Within DFT-PBEsol, TaAu5 (space group C2/m) (+1.5% biaxial strain in the (001) plane) (remark: without LO-TO splitting) is found to have a highest-frequency Γ mode without LO–TO splitting of 157 cm⁻¹.